Formula; System; Method; Remark; Zr 3d5/2 core-level shift with respect to the substrate line [eV]
bare monoclinic ZrO2(-111); "surface Zr atom (bonded to 6 O, and to N of the adsorbate; 0.9 Å below the adsorbate-free surface's top heavy atom; one of 2 alike) beside intact adsorbed Hf(NMe2)4, coverage 0.75 per nm²"; HSE06 ΔSCF on r2SCAN+rVV10 geometries; "its lab check passed, but had no case like this; less sure for a transition metal in a compound"; -0.28